Simulation summary

HfSiO4 (I41/amd), N on O's site, charge +2, spin 1/2, about C1 symmetry, nucleus: Hf with 8 O at 2.03 to 2.49 Å, 3.4 Å from the atom with the most spin by r2SCAN on HSE06 geometries (remark: a lower, rearranged state exists) => integrated spin magnetization in the atom's Voronoi volume 0.005 electrons
anatase titanium dioxide, titanium vacancy (V(Ti)), charge -1, spin 1/2, about Cs symmetry, nucleus: O with 1 O at 1.31 Å and 1 Ti at 2.04 Å, part of the defect and with the most spin by r2SCAN on HSE06 geometries (remark: this charge is never the stable one; the state is in doubt) => integrated spin magnetization in the atom's Voronoi volume 0.551 electrons
4H-silicon carbide, complex of the silicon vacancy and a nitrogen atom occupying a carbon lattice site (V(Si)–N(C)), 4H polytype, charge -1, spin 1, on the hexagonal site of C and the quasi-cubic site of Si, about Cs symmetry, nucleus: Si with 4 C at 1.82 to 1.92 Å, 3.67 Å from the atom with the most spin by PBEsol on HSE06 geometries => integrated spin magnetization in the atom's Voronoi volume 0.008 electrons
hexagonal gallium nitride, complex of the gallium vacancy and a silicon atom occupying a gallium lattice site (V(Ga)–Si(Ga)), charge 0, spin 1, about C1 symmetry, nucleus: Si with 4 N at 1.70 to 1.80 Å, part of the defect, 5.15 Å from the atom with the most spin by DD-PBE0 on HSE06 geometries (remark: the ground state is unsure) => integrated spin magnetization in the atom's Voronoi volume 0.000 electrons